First-principles data

[r²SCAN] CeAgAsO [P4/nmm, no. 129]: wavelength of the dip in R(λ) = 480 nm, reflectance at the local minimum of the reflection spectrum = 10 %
[r2SCAN+rVV10] C6H15Cl3N3Sc [P21/m, no. 11]: number of 2p electrons per nitrogen atom in filled states = 3.3, centre of gravity of the occupied N 2p states with respect to the top of the valence band = -3.76 eV, number of 1s electrons per hydrogen atom in filled states = 0.7, centre of gravity of the occupied H 1s states with respect to the top of the valence band = -4.70 eV, number of 3d electrons per scandium atom in filled states = 1.3, centre of gravity of the occupied Sc 3d states with respect to the top of the valence band = -1.33 eV